DFT results

RPBE//rev-vdW-DF2 gives the reaction RuO(dmbd)* → RuO* + dmbd* on Ru(0001) (dmbd: 2,3-dimethylbutadiene) (remark: this method puts whole depositions too far uphill) a reaction energy relative to isolated adsorbed species, without coadsorbate interactions of 0.05 eV.

optB88-vdW//rev-vdW-DF2 predicts that MoO(CH<sub>3</sub>)Cl<sub>2</sub>* → MoO(CH<sub>3</sub>)Cl* + Cl* on Mo(110) (remark: this method puts whole depositions too far uphill; a bond is so stretched that an adsorbate may be little more than its pieces) has a reaction energy relative to isolated adsorbed species, without coadsorbate interactions of -0.39 eV.